Computed values

Crystal & Symmetry & System & Method & Remark & Result \\
\hline
ordered Ta0.25Nb0.75N & P-6m2, no. 187 & double counting: following, kelvin: 600, wavelength: 365 & r2SCAN+DMFT at 600 K with no U on the anions & - & paramagnet's gap in DMFT's optics 0.0 eV; reflectance at 365 nm by DMFT 45 %; weight of the conductivity under 0.5 eV by DMFT, as a share of the bands' 88 % \\
LaFe6Pt2TlSb24 & R-3, no. 148 & (11-20) surface, nonmagnetic calculation & DFT (r2SCAN) & may be polar & surface energy 1.0 J/m2 \\
intermetallic Ta3VRe4 & Im-3m, no. 229 & spin-orbit: if heavy & Eliashberg theory (on r2SCAN's linear response, with PBEsol's spin-orbit correction) & - & superconducting temperature by isotropic Eliashberg theory in r2SCAN, with any correction for spin-orbit coupling 0.0 K; superconducting temperature by anisotropic Eliashberg theory in r2SCAN, with any correction for spin-orbit coupling 0.0 K; electron-phonon coupling λ in r2SCAN, with any correction for spin-orbit coupling 0.11; logarithmic mean energy of the phonons that couple in r2SCAN, with any correction for spin-orbit coupling 20.1 meV; Sommerfeld coefficient γ in r2SCAN, with any correction for spin-orbit coupling 4.13 mJ/(mol K²); product of λ and the phonons' mean square energy 58 meV² \\
Li2LaAlSe4 & I-42m & - & DFT (r2SCAN) & - & energy of formation -1.6 eV/atom \\